EAM (force field) predicts that cubic Pt6CoFe [Fm-3m] has a compression modulus of 279 GPa.

SevenNet-0 (machine-learned potential) gives LaBiO2Te [P21/m] a compression modulus of 59 GPa.

SevenNet-0 (machine-learned potential) gives CoPS [Pca21] a compression modulus of 126 GPa.

PET-OMAD-S+D3(BJ) (machine-learned potential) predicts that rhombohedral Al6PAs5 [R3] has a compression modulus of 73 GPa.